| Crystal | Space group | Theory | E_form [eV atom⁻¹] |
|---|---|---|---|
| CdPbSeTe | P-4m2, No. 115 | PET-OMat-S (machine-learned potential) | -0.39 |